Computed values

bare Rh(111) slab, surface Rh atom (bonded to H and 9 Rh; level with the adsorbate-free surface's top heavy atom; one of 3 alike) beside reacted HCl (split into Cl (on Rh) and H (on Rh)), adsorption density 1.01 nm⁻²
functional: RPBE ΔSCF on r2SCAN+rVV10 geometries
remark: other products may be lower
Rh 3d5/2 core-level binding energy (CLBE, Fermi-level reference, aligned to one measured peak): 306.80 eV
binding energy offset of the rhodium 3d5/2 photoemission peak from the substrate's own peak: -0.42 eV